Calculated properties

HSE run on S atom substituted for the As of an As dangling bond backed by one As, one Ga and one In, near the interface of Al2O3 on As-terminated In0.5Ga0.5As(001), depth 1.3 Å in In0.5Ga0.5As from interface 2, between its lower As-terminated (001) face and Al2O3 (remark: one site in one model; this method missed its lab check) finished: Fermi-contact term A_iso for As-75, atom of highest spin density, q = -1 = 144.3 MHz
HSE run on an In vacancy near the interface of HfO2 on In-terminated InAs(001), 3.5 Å into the InAs from interface 2, the lower cation-terminated (001) face of InAs against HfO2, at a site bonded to 4 As (remark: one site in one model; this method missed its lab check) finished: Fermi-contact term A_iso for As-75, atom of highest spin density, q = 0 = 26.1 MHz